DFT results

We ran r²SCAN on Ni6SnSb in P-6m2 and found that its volume is 12.5 Å3/atom.
When hexagonal GaW2C in No. 194 (at 6 GPa) is calculated with HSE12, the volume is 12.8 Å3/atom.
We ran LDA on monoclinic Sc6As2PSe3 in No. 12 (uniaxial strain ε = -1.2% along [100]) and found that its volume is 18.7 Å3/atom.
We ran r²SCAN on TiCuZnCd in Pmmm and found that its volume is 15.7 Å3/atom.